Relaxed structures from a DFT study of S substituting for Al at the coincidence interface of Al-terminated θ-CuAl2(001) with N-terminated WC-type TaN(0001)

They can include metastable forms and reference structures, such as a clean host or a free molecule. Learned potentials proposed many of the starting structures, and made any amorphous part.

A slab (Al69Cu35N60STa45), relaxed in r2SCAN with the first 48 atoms held:
210
Lattice="6.0007 6.0007 0 -12.0015 6.0007 0 0 0 35.67" pbc="T T F"
Ta 0.441 1.294 13.439
Ta 2.414 3.296 13.401
Ta -6.003 5.741 13.444
Ta -8.792 6.501 13.379
Ta -3.972 7.672 13.428
Ta -4.737 10.483 13.443
Ta -2.379 2.1 13.466
Ta -5.167 2.895 13.484
Ta -0.363 4.107 13.478
Ta -3.17 4.881 13.535
Ta 4.445 5.267 13.467
Ta 1.62 6.073 13.479
Ta -1.151 6.881 13.515
Ta -6.811 8.509 13.485
Ta -2.006 9.705 13.464
N 0.851 2.896 14.829
N -1.916 3.66 14.823
N -4.884 4.519 14.79
N -7.643 5.353 14.808
N 0.045 5.705 14.819
N -10.351 6.089 14.806
N -2.757 6.54 14.824
N -5.588 7.357 14.766
N 2.057 7.645 14.844
N -8.462 8.091 14.787
N -3.585 9.213 14.848
N -1.157 0.886 14.882
N 2.834 4.846 14.869
N -6.291 10.122 14.871
N -0.752 8.518 15.038
Al -6.489 4.3 15.822
Al -5.239 8.851 15.843
Al -0.708 2.571 15.868
Al 3.184 6.413 15.864
Al -8.789 6.513 15.942
Al -2.411 8.03 15.896
Al -5.866 11.696 15.854
Al 2.431 3.262 15.98
Cu -4.394 6.072 15.993
Al 0.871 7.958 16.275
Cu -2.256 4.601 16.615
Al 0.235 5.35 16.665
Al -6.303 6.619 17.544
Al -4.516 4.263 17.617
Cu -1.063 0.654 17.703
Cu -2.762 2.56 17.84
Cu -3.429 9.233 17.809
Cu -8.434 8.206 17.868
N -1.25 0.968 6.515
N 0.751 2.969 6.51
N -2.046 3.766 6.535
N -4.841 4.563 6.535
N 2.753 4.971 6.513
N -7.643 5.363 6.508
N -0.045 5.766 6.534
N -10.449 6.167 6.499
N -2.842 6.563 6.536
N -5.645 7.365 6.513
N 1.955 7.767 6.533
N -8.447 8.169 6.498
N -0.841 8.562 6.533
N -3.644 9.365 6.512
N -6.45 10.17 6.506
Ta 0.403 1.316 7.565
Ta -2.394 2.114 7.592
Ta -5.192 2.912 7.6
Ta 2.405 3.317 7.561
Ta -0.393 4.114 7.589
Ta -3.191 4.912 7.605
Ta 4.405 5.317 7.573
Ta -5.994 5.714 7.578
Ta 1.607 6.115 7.591
Ta -8.796 6.516 7.554
Ta -1.191 6.912 7.603
Ta -3.994 7.715 7.579
Ta -6.795 8.516 7.566
Ta -1.993 9.714 7.578
Ta -4.796 10.516 7.564
N -1.177 0.893 9.141
N 0.822 2.896 9.135
N 2.827 4.899 9.14
N -7.568 5.285 9.136
N -10.377 6.09 9.125
N -5.571 7.291 9.14
N -8.372 8.095 9.125
N -3.567 9.287 9.14
N -6.373 10.092 9.134
N -1.975 3.694 9.162
N -4.768 4.488 9.163
N 0.027 5.695 9.161
N -2.766 6.486 9.165
N 2.027 7.694 9.161
N -0.768 8.487 9.162
Ta 0.423 1.292 10.542
Ta 2.426 3.295 10.535
Ta -8.775 6.49 10.525
Ta -6.774 8.494 10.547
Ta -4.773 10.489 10.542
Ta -2.374 2.093 10.571
Ta -5.172 2.892 10.581
Ta -0.375 4.094 10.568
Ta -3.172 4.889 10.588
Ta 4.429 5.293 10.554
Ta -5.972 5.692 10.555
Ta 1.628 6.094 10.569
Ta -1.17 6.891 10.585
Ta -3.97 7.686 10.554
Ta -1.968 9.687 10.557
N -1.175 0.89 11.993
N 0.82 2.891 11.978
N -1.98 3.698 12.025
N -4.779 4.498 12.026
N 2.835 4.899 11.992
N -7.58 5.293 11.98
N 0.025 5.7 12.019
N -10.387 6.095 11.968
N -2.763 6.479 12.026
N -5.59 7.309 11.982
N 2.022 7.699 12.018
N -8.379 8.103 11.965
N -0.774 8.499 12.023
N -3.571 9.291 11.986
N -6.374 10.095 11.997
Cu -10.684 7.305 17.752
Cu 2.161 6.402 18.096
Cu -0.4 3.393 18.178
Cu -6.923 3.844 18.217
Cu -3.77 6.669 18.245
Cu -6.061 9.067 18.181
Al -8.756 5.522 18.477
Al 3.884 4.625 18.846
Al -2.338 4.723 19.241
Al -1.669 7.638 19.222
Al -5.462 11.372 19.202
Al 1.719 3.01 19.591
Al 0.304 5.636 19.558
Al -1.5 1.46 19.82
Al -4.368 2.508 19.756
Al -5.551 5.41 19.814
Al -7.287 7.426 19.881
Al -4.365 8.548 19.917
Cu -9.615 6.655 20.453
Cu 2.451 6.315 20.635
Cu -6.499 9.572 20.648
Cu -6.505 3.33 20.696
Cu -0.558 3.557 20.668
Cu -3.48 6.394 20.735
Al -7.618 5.395 21.721
Al -4.451 10.504 21.804
Al 0.415 1.476 21.864
Al -1.479 5.526 21.94
Al 4.512 5.517 21.886
Al -2.496 8.47 21.948
Al -8.652 8.612 21.91
Al -2.609 2.484 22.01
Al -4.503 4.369 22.038
Al 1.465 4.432 21.974
Al -5.647 7.306 22.002
Al 0.4 7.366 21.98
Cu -9.587 6.512 22.975
Cu -0.552 3.445 23.104
Cu -6.554 9.473 23.094
Cu -6.595 3.461 23.246
Cu 2.472 6.429 23.174
Cu -3.513 6.478 23.164
Al -4.408 8.596 23.988
Al -4.513 2.542 24.121
Al -8.645 4.55 24.092
Al -7.63 7.415 24.106
Al -5.601 11.569 24.061
Al 3.363 4.335 24.232
Al -2.561 4.494 24.216
Al 0.408 5.416 24.197
Al -5.669 5.548 24.239
Al -1.502 1.483 24.326
Al 1.403 2.352 24.426
Al -1.473 7.471 24.553
Cu -3.838 6.761 25.626
Cu -0.627 3.52 25.654
Al -6.3 9.357 25.659
Al 2.363 6.573 25.843
Cu -3.056 2.961 26.059
Cu -7.202 4.137 26.097
Cu -8.545 8.579 26.228
Cu 1.726 4.242 26.275
Al -8.893 6.129 26.321
Cu -6.41 6.83 26.261
Cu 0.562 8.33 26.433
Cu -0.017 5.957 26.522
Al -3.594 9.361 26.46
Al -5.522 11.648 26.699
Al -4.886 4.718 26.904
Al -2.288 5.211 26.869
Cu -1.871 7.694 26.989
Cu 1.075 1.94 27.068
Al -1.432 1.555 27.342
Al 4.065 4.801 27.394
Al -4.479 7.186 28.109
Al -0.218 3.902 28.183
Al -7.137 5.547 28.407
Al -7.202 8.168 28.405
Al -3.765 2.551 28.525
Al 1.658 5.897 28.568
Al -0.532 9.048 28.576
Al 2.377 3.279 28.744
Al -5.169 9.819 28.684
Al -9.606 6.604 28.873
Al -1.052 6.385 29.014
Al -3.377 5.034 29.347
S -4.53 11.182 30.311

A slab (Al70Cu35N60Ta45), relaxed in r2SCAN with the first 48 atoms held:
210
Lattice="6.0007 6.0007 0 -12.0015 6.0007 0 0 0 35.67" pbc="T T F"
Ta 0.441 1.294 13.439
Ta 2.414 3.296 13.401
Ta -6.003 5.741 13.444
Ta -8.792 6.501 13.379
Ta -3.972 7.672 13.428
Ta -4.737 10.483 13.443
Ta -2.379 2.1 13.466
Ta -5.167 2.895 13.484
Ta -0.363 4.107 13.478
Ta -3.17 4.881 13.535
Ta 4.445 5.267 13.467
Ta 1.62 6.073 13.479
Ta -1.151 6.881 13.515
Ta -6.811 8.509 13.485
Ta -2.006 9.705 13.464
N 0.851 2.896 14.829
N -1.916 3.66 14.823
N -4.884 4.519 14.79
N -7.643 5.353 14.808
N 0.045 5.705 14.819
N -10.351 6.089 14.806
N -2.757 6.54 14.824
N -5.588 7.357 14.766
N 2.057 7.645 14.844
N -8.462 8.091 14.787
N -3.585 9.213 14.848
N -1.157 0.886 14.882
N 2.834 4.846 14.869
N -6.291 10.122 14.871
N -0.752 8.518 15.038
Al -6.489 4.3 15.822
Al -5.239 8.851 15.843
Al -0.708 2.571 15.868
Al 3.184 6.413 15.864
Al -8.789 6.513 15.942
Al -2.411 8.03 15.896
Al -5.866 11.696 15.854
Al 2.431 3.262 15.98
Cu -4.394 6.072 15.993
Al 0.871 7.958 16.275
Cu -2.256 4.601 16.615
Al 0.235 5.35 16.665
Al -6.303 6.619 17.544
Al -4.516 4.263 17.617
Cu -1.063 0.654 17.703
Cu -2.762 2.56 17.84
Cu -3.429 9.233 17.809
Cu -8.434 8.206 17.868
N -1.25 0.968 6.515
N 0.751 2.969 6.51
N -2.046 3.766 6.535
N -4.841 4.563 6.535
N 2.753 4.971 6.513
N -7.643 5.362 6.508
N -0.045 5.766 6.534
N -10.449 6.167 6.499
N -2.842 6.562 6.536
N -5.645 7.365 6.512
N 1.955 7.767 6.533
N -8.447 8.169 6.498
N -0.841 8.562 6.533
N -3.644 9.365 6.512
N -6.45 10.17 6.506
Ta 0.403 1.316 7.564
Ta -2.394 2.114 7.592
Ta -5.192 2.912 7.6
Ta 2.405 3.318 7.561
Ta -0.393 4.114 7.589
Ta -3.191 4.912 7.605
Ta 4.405 5.317 7.573
Ta -5.994 5.714 7.578
Ta 1.607 6.115 7.591
Ta -8.796 6.516 7.553
Ta -1.191 6.912 7.603
Ta -3.994 7.715 7.579
Ta -6.795 8.516 7.566
Ta -1.993 9.714 7.578
Ta -4.796 10.516 7.564
N -1.177 0.893 9.141
N 0.822 2.896 9.135
N 2.827 4.899 9.139
N -7.568 5.285 9.136
N -10.377 6.09 9.124
N -5.571 7.291 9.14
N -8.372 8.095 9.124
N -3.567 9.287 9.14
N -6.373 10.092 9.134
N -1.975 3.694 9.162
N -4.768 4.488 9.163
N 0.027 5.695 9.161
N -2.766 6.486 9.165
N 2.026 7.694 9.161
N -0.768 8.487 9.162
Ta 0.423 1.292 10.541
Ta 2.426 3.295 10.534
Ta -8.775 6.49 10.525
Ta -6.774 8.494 10.546
Ta -4.773 10.489 10.542
Ta -2.374 2.093 10.57
Ta -5.172 2.892 10.581
Ta -0.375 4.094 10.568
Ta -3.172 4.889 10.588
Ta 4.429 5.293 10.554
Ta -5.972 5.692 10.555
Ta 1.628 6.094 10.569
Ta -1.17 6.891 10.585
Ta -3.97 7.686 10.554
Ta -1.968 9.687 10.557
N -1.175 0.89 11.993
N 0.82 2.891 11.978
N -1.98 3.698 12.025
N -4.779 4.498 12.026
N 2.835 4.899 11.992
N -7.58 5.294 11.98
N 0.025 5.7 12.019
N -10.387 6.095 11.968
N -2.764 6.479 12.026
N -5.591 7.309 11.982
N 2.022 7.699 12.018
N -8.379 8.103 11.964
N -0.774 8.499 12.023
N -3.571 9.291 11.986
N -6.373 10.095 11.997
Cu -10.69 7.283 17.698
Cu 2.181 6.393 18.09
Cu -0.379 3.369 18.176
Cu -6.94 3.868 18.21
Cu -3.782 6.671 18.25
Cu -6.051 9.077 18.209
Al -8.8 5.53 18.506
Al 3.869 4.596 18.891
Al -2.312 4.731 19.223
Al -1.652 7.622 19.166
Al -5.486 11.415 19.312
Al 0.339 5.588 19.535
Al 1.733 2.865 19.632
Al -4.351 2.498 19.741
Al -1.483 1.45 19.818
Al -5.558 5.415 19.817
Al -7.323 7.415 19.902
Al -4.323 8.584 19.937
Cu 2.469 6.295 20.613
Cu -9.584 6.558 20.596
Cu -6.497 3.302 20.653
Cu -0.523 3.527 20.658
Cu -3.466 6.389 20.733
Cu -6.477 9.531 20.7
Al -7.607 5.366 21.774
Al 0.447 1.409 21.894
Al -1.461 5.495 21.919
Al 4.522 5.48 21.874
Al 0.425 7.326 21.94
Al -4.461 10.473 21.928
Al -2.588 2.47 21.982
Al -4.462 4.362 22.011
Al 1.502 4.402 21.95
Al -5.618 7.288 21.992
Al -2.476 8.435 21.956
Al -8.642 8.554 21.978
Cu -0.53 3.413 23.079
Cu 2.485 6.407 23.142
Cu -6.519 3.415 23.151
Cu -9.578 6.419 23.188
Cu -3.492 6.434 23.176
Cu -6.511 9.481 23.159
Al -4.401 8.51 24.029
Al -4.461 2.547 24.061
Al -8.491 4.334 24.139
Al -7.54 7.417 24.094
Al -2.511 4.468 24.207
Al 0.437 5.37 24.177
Al -1.521 1.474 24.298
Al 3.416 4.367 24.262
Al -5.667 5.506 24.284
Al -5.676 11.587 24.28
Al 1.416 2.419 24.371
Al -1.401 7.423 24.513
Cu -0.605 3.468 25.641
Cu -3.74 6.668 25.648
Al -6.299 9.301 25.709
Al -9.338 6.161 25.78
Al 2.34 6.6 25.795
Cu -3.078 2.963 26.063
Cu 1.715 4.22 26.253
Cu -6.747 6.756 26.329
Cu 0.496 8.435 26.322
Cu -8.586 8.499 26.285
Cu -7.433 4.31 26.508
Cu 0.038 5.986 26.515
Al -3.683 9.179 26.503
Al -4.909 4.776 26.846
Al -2.197 5.119 26.865
Cu -1.779 7.694 26.986
Cu 1.06 1.852 27.072
Al 4.014 4.895 27.13
Al -1.398 1.513 27.252
Al -5.345 11.302 27.405
Al -0.128 3.877 28.184
Al -3.707 6.682 28.391
Al -9.011 6.876 28.401
Al -7.023 8.614 28.373
Al -3.785 2.458 28.488
Al 1.753 5.885 28.51
Al -0.389 9.129 28.614
Al 2.45 3.378 28.727
Al -6.422 5.926 28.761
Al -8.673 4.405 28.855
Al -0.885 6.449 28.983
Al -4.694 8.99 29.182
Al -2.43 4.391 29.499

A slab (Al69Cu35N60STa45), relaxed in r2SCAN with the first 48 atoms held:
210
Lattice="6.0007 6.0007 0 -12.0015 6.0007 0 0 0 35.67" pbc="T T F"
Ta 0.441 1.294 13.439
Ta 2.414 3.296 13.401
Ta -6.003 5.741 13.444
Ta -8.792 6.501 13.379
Ta -3.972 7.672 13.428
Ta -4.737 10.483 13.443
Ta -2.379 2.1 13.466
Ta -5.167 2.895 13.484
Ta -0.363 4.107 13.478
Ta -3.17 4.881 13.535
Ta 4.445 5.267 13.467
Ta 1.62 6.073 13.479
Ta -1.151 6.881 13.515
Ta -6.811 8.509 13.485
Ta -2.006 9.705 13.464
N 0.851 2.896 14.829
N -1.916 3.66 14.823
N -4.884 4.519 14.79
N -7.643 5.353 14.808
N 0.045 5.705 14.819
N -10.351 6.089 14.806
N -2.757 6.54 14.824
N -5.588 7.357 14.766
N 2.057 7.645 14.844
N -8.462 8.091 14.787
N -3.585 9.213 14.848
N -1.157 0.886 14.882
N 2.834 4.846 14.869
N -6.291 10.122 14.871
N -0.752 8.518 15.038
Al -6.489 4.3 15.822
Al -5.239 8.851 15.843
Al -0.708 2.571 15.868
Al 3.184 6.413 15.864
Al -8.789 6.513 15.942
Al -2.411 8.03 15.896
Al -5.866 11.696 15.854
Al 2.431 3.262 15.98
Cu -4.394 6.072 15.993
Al 0.871 7.958 16.275
Cu -2.256 4.601 16.615
Al 0.235 5.35 16.665
Al -6.303 6.619 17.544
Al -4.516 4.263 17.617
Cu -1.063 0.654 17.703
Cu -2.762 2.56 17.84
Cu -3.429 9.233 17.809
Cu -8.434 8.206 17.868
N -1.25 0.968 6.515
N 0.751 2.969 6.51
N -2.046 3.766 6.535
N -4.841 4.563 6.535
N 2.753 4.971 6.513
N -7.643 5.362 6.508
N -0.045 5.766 6.534
N -10.449 6.167 6.499
N -2.842 6.562 6.536
N -5.645 7.365 6.513
N 1.956 7.767 6.534
N -8.447 8.169 6.498
N -0.841 8.562 6.533
N -3.643 9.365 6.512
N -6.45 10.17 6.506
Ta 0.403 1.315 7.564
Ta -2.394 2.114 7.592
Ta -5.192 2.912 7.6
Ta 2.405 3.318 7.561
Ta -0.393 4.114 7.589
Ta -3.191 4.912 7.605
Ta 4.405 5.317 7.573
Ta -5.994 5.714 7.578
Ta 1.607 6.115 7.591
Ta -8.796 6.516 7.553
Ta -1.191 6.912 7.603
Ta -3.994 7.715 7.579
Ta -6.795 8.516 7.566
Ta -1.992 9.714 7.578
Ta -4.796 10.515 7.564
N -1.177 0.893 9.141
N 0.822 2.896 9.135
N 2.827 4.899 9.14
N -7.568 5.285 9.136
N -10.377 6.09 9.124
N -5.571 7.291 9.14
N -8.372 8.095 9.125
N -3.567 9.287 9.14
N -6.373 10.092 9.134
N -1.975 3.694 9.162
N -4.768 4.488 9.163
N 0.028 5.695 9.161
N -2.766 6.486 9.165
N 2.027 7.694 9.161
N -0.768 8.487 9.162
Ta 0.423 1.292 10.541
Ta 2.426 3.294 10.535
Ta -8.775 6.49 10.525
Ta -6.774 8.494 10.546
Ta -4.773 10.489 10.542
Ta -2.374 2.093 10.571
Ta -5.172 2.892 10.581
Ta -0.375 4.093 10.568
Ta -3.172 4.889 10.588
Ta 4.429 5.293 10.554
Ta -5.971 5.692 10.555
Ta 1.628 6.094 10.569
Ta -1.17 6.891 10.585
Ta -3.97 7.686 10.554
Ta -1.968 9.687 10.557
N -1.175 0.89 11.993
N 0.82 2.891 11.977
N -1.981 3.698 12.025
N -4.779 4.498 12.026
N 2.834 4.899 11.991
N -7.58 5.293 11.98
N 0.025 5.701 12.019
N -10.387 6.095 11.968
N -2.763 6.479 12.026
N -5.59 7.309 11.982
N 2.022 7.7 12.018
N -8.379 8.102 11.964
N -0.774 8.499 12.023
N -3.571 9.29 11.986
N -6.373 10.095 11.997
Cu -10.684 7.271 17.71
Cu 2.159 6.406 18.081
Cu -0.396 3.393 18.162
Cu -6.935 3.847 18.23
Cu -6.058 9.089 18.196
Cu -3.783 6.673 18.253
Al -8.786 5.525 18.517
Al 3.873 4.607 18.883
Al -2.352 4.724 19.242
Al -1.694 7.636 19.262
Al -5.494 11.424 19.327
Al 0.29 5.644 19.511
Al 1.729 2.943 19.576
Al -4.463 2.52 19.694
Al -1.508 1.489 19.797
Al -5.575 5.414 19.822
Al -7.301 7.44 19.906
Al -4.356 8.563 19.931
Cu -0.535 3.58 20.619
Cu 2.417 6.364 20.584
Cu -9.586 6.615 20.564
Cu -6.551 3.346 20.725
Cu -6.478 9.548 20.705
Cu -3.509 6.381 20.756
Al 0.417 1.481 21.803
Al -7.589 5.426 21.805
Al 4.446 5.48 21.774
Al -2.681 2.58 21.893
Al 1.509 4.435 21.921
Al -1.496 5.535 21.922
Al -4.429 10.431 21.898
Al -5.619 7.347 22.044
Al 0.41 7.391 21.965
Al -2.533 8.423 21.993
Al -8.622 8.565 21.999
Al -4.552 4.383 22.059
Cu -0.55 3.477 23.019
Cu -9.615 6.453 23.129
Cu 2.451 6.454 23.092
Cu -6.559 3.401 23.22
Cu -3.537 6.431 23.21
Cu -6.526 9.466 23.204
Al -5.851 11.699 23.901
Al -1.681 1.651 24.111
Al 0.456 5.41 24.136
Al -8.543 4.418 24.15
Al -2.582 4.407 24.221
Al -7.602 7.389 24.228
Al -4.455 8.491 24.242
Al -4.594 2.461 24.331
Al 1.437 2.499 24.33
Al 3.395 4.38 24.252
Al -5.643 5.467 24.393
Al -1.518 7.318 24.482
Cu -0.548 3.506 25.589
Cu -6.653 3.405 25.739
Al -9.939 6.109 25.705
Cu -3.75 6.483 25.685
Al 2.512 6.481 25.834
Al -6.257 9.866 25.828
Cu -6.003 7.449 26.15
Cu -2.924 2.887 26.173
Al -0.718 0.67 26.254
Cu 1.86 4.207 26.314
Cu 0.082 5.99 26.391
Cu -8.443 8.39 26.407
Al -3.274 9.51 26.53
Al -7.466 5.606 26.604
Cu 1.148 1.981 26.897
Al -2.137 5.097 26.934
Cu -1.887 7.539 26.979
Al -4.767 4.548 27.138
Cu 1.045 8.041 27.336
Al 4.176 4.83 27.85
Al -4.288 7.481 27.996
Al -0.232 3.724 28.153
Al -2.476 1.658 28.295
Al -9.333 6.38 28.412
Al -0.94 9.253 28.378
Al -5.135 10.245 28.385
Al 1.712 5.708 28.513
Al -7.005 8.217 28.473
Al 2.379 3.064 28.779
Al 0.018 0.921 28.853
Al -0.718 6.481 28.852
Al -6.698 5.684 29.23
S -4.365 5.591 29.3

A slab (Al69Cu35N60STa45), relaxed in r2SCAN with the first 48 atoms held:
210
Lattice="6.0007 6.0007 0 -12.0015 6.0007 0 0 0 35.67" pbc="T T F"
Ta 0.441 1.294 13.439
Ta 2.414 3.296 13.401
Ta -6.003 5.741 13.444
Ta -8.792 6.501 13.379
Ta -3.972 7.672 13.428
Ta -4.737 10.483 13.443
Ta -2.379 2.1 13.466
Ta -5.167 2.895 13.484
Ta -0.363 4.107 13.478
Ta -3.17 4.881 13.535
Ta 4.445 5.267 13.467
Ta 1.62 6.073 13.479
Ta -1.151 6.881 13.515
Ta -6.811 8.509 13.485
Ta -2.006 9.705 13.464
N 0.851 2.896 14.829
N -1.916 3.66 14.823
N -4.884 4.519 14.79
N -7.643 5.353 14.808
N 0.045 5.705 14.819
N -10.351 6.089 14.806
N -2.757 6.54 14.824
N -5.588 7.357 14.766
N 2.057 7.645 14.844
N -8.462 8.091 14.787
N -3.585 9.213 14.848
N -1.157 0.886 14.882
N 2.834 4.846 14.869
N -6.291 10.122 14.871
N -0.752 8.518 15.038
Al -6.489 4.3 15.822
Al -5.239 8.851 15.843
Al -0.708 2.571 15.868
Al 3.184 6.413 15.864
Al -8.789 6.513 15.942
Al -2.411 8.03 15.896
Al -5.866 11.696 15.854
Al 2.431 3.262 15.98
Cu -4.394 6.072 15.993
Al 0.871 7.958 16.275
Cu -2.256 4.601 16.615
Al 0.235 5.35 16.665
Al -6.303 6.619 17.544
Al -4.516 4.263 17.617
Cu -1.063 0.654 17.703
Cu -2.762 2.56 17.84
Cu -3.429 9.233 17.809
Cu -8.434 8.206 17.868
N -1.25 0.968 6.515
N 0.751 2.969 6.51
N -2.046 3.766 6.535
N -4.841 4.563 6.535
N 2.753 4.971 6.513
N -7.643 5.362 6.508
N -0.045 5.766 6.534
N -10.449 6.167 6.499
N -2.842 6.562 6.536
N -5.645 7.365 6.513
N 1.956 7.767 6.534
N -8.447 8.169 6.498
N -0.841 8.562 6.533
N -3.644 9.365 6.512
N -6.45 10.17 6.506
Ta 0.403 1.315 7.564
Ta -2.394 2.114 7.592
Ta -5.192 2.912 7.6
Ta 2.405 3.318 7.561
Ta -0.393 4.114 7.589
Ta -3.191 4.912 7.605
Ta 4.405 5.317 7.573
Ta -5.994 5.714 7.578
Ta 1.607 6.115 7.591
Ta -8.796 6.516 7.553
Ta -1.191 6.912 7.603
Ta -3.994 7.715 7.579
Ta -6.795 8.516 7.566
Ta -1.992 9.714 7.578
Ta -4.796 10.515 7.564
N -1.177 0.893 9.141
N 0.822 2.896 9.135
N 2.827 4.899 9.139
N -7.568 5.285 9.136
N -10.377 6.09 9.124
N -5.571 7.291 9.14
N -8.372 8.095 9.125
N -3.567 9.287 9.14
N -6.373 10.092 9.134
N -1.975 3.694 9.162
N -4.768 4.488 9.163
N 0.027 5.695 9.161
N -2.766 6.486 9.165
N 2.027 7.694 9.161
N -0.768 8.487 9.162
Ta 0.423 1.292 10.542
Ta 2.426 3.294 10.534
Ta -8.775 6.49 10.525
Ta -6.774 8.494 10.546
Ta -4.773 10.489 10.542
Ta -2.374 2.093 10.571
Ta -5.172 2.892 10.581
Ta -0.375 4.094 10.568
Ta -3.172 4.889 10.588
Ta 4.429 5.293 10.554
Ta -5.972 5.692 10.555
Ta 1.628 6.094 10.569
Ta -1.17 6.891 10.585
Ta -3.97 7.686 10.554
Ta -1.968 9.687 10.557
N -1.175 0.89 11.993
N 0.82 2.891 11.978
N -1.98 3.698 12.025
N -4.779 4.498 12.026
N 2.835 4.899 11.992
N -7.58 5.293 11.98
N 0.025 5.701 12.018
N -10.387 6.095 11.968
N -2.763 6.479 12.026
N -5.59 7.309 11.982
N 2.022 7.699 12.018
N -8.379 8.103 11.964
N -0.774 8.499 12.023
N -3.571 9.29 11.986
N -6.373 10.095 11.996
Cu -10.682 7.286 17.746
Cu 2.163 6.396 18.095
Cu -0.379 3.386 18.178
Cu -6.94 3.865 18.196
Cu -3.788 6.671 18.232
Cu -6.075 9.101 18.184
Al -8.783 5.525 18.515
Al 3.876 4.613 18.898
Al -2.325 4.722 19.221
Al -1.683 7.626 19.177
Al -5.487 11.406 19.301
Al 0.293 5.636 19.542
Al 1.738 2.966 19.629
Al -4.354 2.515 19.733
Al -1.492 1.481 19.814
Al -5.572 5.434 19.8
Al -7.314 7.447 19.897
Al -4.384 8.56 19.904
Cu -9.597 6.618 20.548
Cu -6.512 3.315 20.612
Cu 2.435 6.314 20.617
Cu -0.521 3.556 20.667
Cu -3.486 6.381 20.697
Cu -6.494 9.547 20.703
Al -7.621 5.41 21.745
Al 4.501 5.495 21.821
Al 0.426 1.463 21.888
Al -1.501 5.492 21.928
Al 0.408 7.356 21.946
Al -2.557 8.464 21.868
Al -4.474 10.466 21.876
Al -2.627 2.534 21.961
Al -4.472 4.342 21.974
Al 1.479 4.428 22.015
Al -5.639 7.351 22.011
Al -8.614 8.545 22.022
Cu -6.566 3.436 23.024
Cu -0.538 3.486 23.118
Cu -3.537 6.419 23.11
Cu 2.419 6.449 23.145
Cu -9.58 6.452 23.119
Cu -6.516 9.452 23.215
Al -1.603 1.545 24.142
Al -8.619 4.395 24.088
Al 3.408 4.403 24.11
Al -5.719 11.605 24.081
Al -5.621 5.473 24.173
Al -1.56 7.414 24.19
Al -4.52 8.424 24.23
Al -4.535 2.465 24.302
Al 1.502 2.459 24.334
Al -2.559 4.395 24.322
Al 0.366 5.476 24.326
Al -7.567 7.376 24.289
Cu -6.641 3.339 25.454
Cu -3.482 6.456 25.606
Cu -0.465 3.4 25.666
Al 2.574 6.314 25.876
Al -6.486 9.64 25.932
Al -10.026 5.747 26.137
Cu -2.761 2.693 26.307
Cu -5.744 7.204 26.254
Al -0.641 0.833 26.39
Cu 2.91 3.968 26.444
Al -3.065 9.08 26.352
Al -4.696 4.472 26.461
Al -7.406 5.373 26.458
Cu -1.4 7.269 26.716
Cu -8.152 7.67 26.735
Cu 1.436 2.044 26.78
Cu 0.397 5.453 26.847
Cu 0.979 7.898 26.875
Al -2.01 4.955 27.231
Al -3.82 7.158 28.045
Al -0.732 9.176 28.117
Al 0.075 3.421 28.284
Al 4.7 4.862 28.281
Al -4.614 10.066 28.32
Al -2.154 1.492 28.624
Al 2.086 5.389 28.588
Al -6.48 8.172 28.59
Al 0.603 0.771 28.813
Al 2.803 2.808 28.81
Al -4.028 3.361 28.791
Al -6.071 5.591 28.825
Al -8.751 6.124 28.786
S -2.959 5.393 29.386
